cubic PdRhScMg (No. 216) by HSE06 => D(E) averaged from about 0.2 eV below to about 0.2 eV above EF 0.421 states/eV per atom, average electron speed at the Fermi level 4.732 10⁵ m/s
monoclinic TiHf2N2 (No. 12) by PBEsol+DMFT => largest screened d-shell local moment in the paramagnetic phase 0.094 μB, maximum instantaneous local moment of a d shell 1.498 μB, mass enhancement factor 1.076
orthorhombic W6Ta5Hf(001) slab (No. 71), 6.8 Å thick film by r²SCAN+SOC (remark: doubtful: it includes the strain energy of another functional's geometry) => surface energy per unit area 3.15 J/m2
Rh3Pt (P4/mmm), (110) surface, 7.6 Å film by TASK => E_vac − EF 4.88 eV
orthorhombic AuCaSr2(010) slab (No. 62), 20.6 Å thick film by r2SCAN => mean NN distance 3.112 Å, film thickness measured between the outermost atomic centers 19.46 Å, shortest interatomic distance d_min 2.986 Å
Cr2RhN (R3m), (11-20) surface, 6.7 Å film by r²SCAN+rVV10 => net spin moment 1.41 μ_B/atom
tetragonal AlFe2Cr(110) slab (No. 123), 3.9 Å thick film by r²SCAN+SOC (remark: doubtful) => E_vac − EF 4.66 eV
Y5Ir4In (P4/mmm), (110) surface, 4.7 Å film by rev-vdW-DF2 (remark: doubtful: it includes the strain energy of another functional's geometry) => surface energy per unit area 1.28 J/m2
Fe3Ni7 (C2/m) by EAM (force field) => mean atomic volume 10.4 Å³ per atom
hexagonal Sc4MgC2S (No. 187), neutral S vacancy (V_S), supercell size: 32 atoms by PBEsol => D(E) averaged from about 0.4 eV below to about 0.4 eV above EF 0.619 states/eV per atom
pyrite-type magnesium dioxide, substitutional Li impurity at the Mg site (Li_Mg), substituted fraction x = 1/16 by r2SCAN => net spin magnetization integrated over the cell 1 μB, maximum site-projected spin moment 0.070 μB
MoPtNi2 (I4/mmm), (100) surface, 7.5 Å film by PET-OMat-S (machine-learned potential) => surface energy per unit area 2.40 J/m2
tetragonal AGS, substitutional Hg impurity at the Ag site (Hg_Ag), substituted fraction x = 1/8 by WC (remark: doubtful: it includes the strain energy of another functional's geometry) => ΔE_sub 1.07 eV
tetragonal AlMnSi(110) slab (No. 107), 6.4 Å thick film by vdW-DF-C09 (remark: doubtful: it includes the strain energy of another functional's geometry) => surface energy per unit area 2.29 J/m2
monoclinic LaTeO4F (No. 12) by HISS => calculated minimum direct band gap 6.173 eV
AgZr2Sc6, (10-10) film, approximately 15 Å thick, indexed in the ordered unit cell, with Y on the outermost Sc sites by r2SCAN => E_vac − EF 3.48 eV